CAM-B3LYP predicts that Li2NaCs2Br5 [P1] (P1 ordering) has a calculated band gap of 8.51 eV.
TASK gives YO2 [P42/mnm] an optical reflectance for 589 nm light of 71.74 %, a real part of the complex refractive index at 589 nm of 0.281, an extinction coefficient at 589 nm of 1.527, a real part of the complex refractive index at 193 nm of 1.655 and an extinction coefficient at 193 nm of 0.001.
HSE06 predicts that Mo2AgAlO8 [P-3m1] (lattice fixed to that of ScAgMo2O8) (remark: doubtful) has a hole conductivity effective mass (directional harmonic mean) of 3.592 m0.
MACE-MPA-0 (machine-learned potential) gives TmCsO2 [R-3m] a formation energy per atom of -2.80 eV atom⁻¹.
LDA predicts that SnGeSc4Se8 [R3m] has a hole conductivity effective mass (directional harmonic mean) of 0.788 m0.
OFR2 gives Cu2Pt2Co [P-3m1] (uniaxial [0001] strain of +2.4%) a near-Fermi-level density of states (DOS, window half-width ≈ 0.2 eV) of 0.758 states/eV per atom, a spin polarisation near the Fermi level of -52.74 % and a largest atomic spin magnetic moment of 1.924 μ_B.
r2SCAN gives Cu2C2N2SeS [Pm] an electron effective mass of 1.77 m0.
r2SCAN predicts that Eu3Bi2 [R-3c] has a volume of 43.3 Å^3/atom.
r2SCAN predicts that Nb2SnCaO8 [I-4m2] has a volume of 13.7 Å^3/atom.
PBEsol predicts that CrZrAs [Pnma] has a total magnetic moment per atom of 0.00 μB per atom.
LDA (VWN) gives MnPt5 [P4/mmm] (remark: not the ground state) a total magnetic moment per atom of 0.62 μB per atom.
PBEsol+D3 predicts that silver indium diselenide [P4_2/m] (+1% [100] uniaxial strain, lateral dimensions fixed) has a calculated band gap of 2.28 eV. In experiments on unstrained AgInSe2 (chalcopyrite, I-42d), the band gap is 1.24 eV (direct).